Computed values

| crystal | theory | remark | result |
|---|---|---|---|
| amorphous Si24.9Al14.6O38.1N22.4 | r²SCAN+rVV10 | a learned potential made the glass | material density 2.934 g/cm³; Young's modulus 158 GPa; mean cationic coordination number ⟨CN⟩ 4.13; mean bond length ⟨d⟩ 1.744 Å; energy of formation -2.26 eV/atom |
| amorphous Hf77Al23 oxynitride with 5% N | r²SCAN | a learned potential made the glass | zero-frequency dielectric constant 17.2 |
| amorphous Si5Se2S3 | r²SCAN | a learned potential made the glass | zero-frequency dielectric constant 7.41 |
| amorphous Si26.7Y14.4O27.1N31.8 | r²SCAN+rVV10 | a learned potential made the glass | material density 3.793 g/cm³; Young's modulus 135 GPa; mean cationic coordination number ⟨CN⟩ 4.80; mean bond length ⟨d⟩ 2.009 Å; energy of formation -2.23 eV/atom |
| amorphous Al22.7Zr11Lu4.2O62.2 | r²SCAN with HSE06's shift | a learned potential made the glass | calculated E_Tauc 5.41 eV; index of refraction at 633 nm 1.875 |
| amorphous Hf10.3Si9.7Nb6.5Zr5.8O67.7 | r²SCAN | a learned potential made the glass | zero-frequency dielectric constant 13.8 |
| amorphous Ge37As29Se34 | r²SCAN | a learned potential made the glass | zero-frequency dielectric constant 17.6 |
| amorphous germanium-arsenic-selenium (17 at.% Ge, 35 at.% As and 48 at.% Se) | r²SCAN with HSE06's shift | a learned potential made the glass; this method failed a lab check: Tauc gap, between like materials | calculated E_Tauc 1.37 eV |
| amorphous La95Hf5 oxynitride with 43% N | r²SCAN with HSE06's shift | a learned potential made the glass | calculated E_Tauc 2.76 eV; index of refraction at 633 nm 2.442 |
| amorphous germanium-arsenic-antimony-tellurium (37 at.% Ge, 28 at.% As, 5 at.% Sb and 30 at.% Te) | r²SCAN with HSE06's shift | a learned potential made the glass | index of refraction at 1550 nm 4.713 |
| amorphous Ge31Ga13Se42.6Te13.4 | r²SCAN+D3 | a learned potential made the glass | calculated band gap (tail states excluded) 1.45 eV |
| amorphous Zr18.7La12Si4.6O64.7 | r²SCAN+rVV10 | a learned potential made the glass | material density 5.433 g/cm³; Young's modulus 102 GPa; mean cationic coordination number ⟨CN⟩ 6.31; mean bond length ⟨d⟩ 2.231 Å; energy of formation -3.63 eV/atom |
| cobalt-iron-boron-phosphorus glass (42 at.% Co, 39 at.% Fe, 10 at.% B and 9 at.% P) | r²SCAN | a learned potential made the glass | material density 7.723 g/cm³; mean number of nearest neighbours 12.2; mean bond length ⟨d⟩ 2.486 Å; energy of formation -0.0449 eV/atom |
| amorphous arsenic-selenium (28 at.% As and 72 at.% Se) | r²SCAN with HSE06's shift | a learned potential made the glass | index of refraction at 1550 nm 2.763 |
| amorphous Hf26.8Zr3.7Lu3.4O66.1 | r²SCAN | a learned potential made the glass | zero-frequency dielectric constant 19.1 |
| amorphous Ti85Ta8Hf7 oxide | r²SCAN+rVV10 | a learned potential made the glass | material density 4.743 g/cm³; Young's modulus 119 GPa; mean cationic coordination number ⟨CN⟩ 5.68; mean bond length ⟨d⟩ 1.951 Å; energy of formation -3.29 eV/atom |
| amorphous IZO (Zn:In = 56:44) | r²SCAN | a learned potential made the glass | zero-frequency dielectric constant 15.1 |
| amorphous Si20Se80 | HSE06 | a learned potential made the glass | calculated band gap (tail states excluded) 2.55 eV |
| amorphous Al69Ti24Hf7 oxide | r²SCAN with HSE06's shift | a learned potential made the glass | calculated E_Tauc 4.33 eV; index of refraction at 633 nm 1.909 |
| amorphous Sn71W16Zn13 oxide | r²SCAN | a learned potential made the glass | zero-frequency dielectric constant 15.6 |
| amorphous gallium-antimony-tellurium (14 at.% Ga, 21 at.% Sb and 65 at.% Te) | r²SCAN with HSE06's shift | a learned potential made the glass; this method failed a lab check: Tauc gap, between like materials | calculated E_Tauc 0.866 eV |
| amorphous Ta18.2Ti12.1O69.7 | r²SCAN with HSE06's shift | a learned potential made the glass | calculated E_Tauc 4.28 eV; index of refraction at 633 nm 2.225 |
| cobalt-zirconium-boron-phosphorus glass (55 at.% Co, 15 at.% Zr, 5 at.% B and 25 at.% P) | r²SCAN | a learned potential made the glass | material density 7.332 g/cm³; mean number of nearest neighbours 11.3; mean bond length ⟨d⟩ 2.557 Å; energy of formation -0.422 eV/atom |
| amorphous Si70Mg30 oxynitride with 19% N | r²SCAN+rVV10 | a learned potential made the glass | material density 2.694 g/cm³; Young's modulus 102 GPa; mean cationic coordination number ⟨CN⟩ 4.17; mean bond length ⟨d⟩ 1.782 Å; energy of formation -2.56 eV/atom |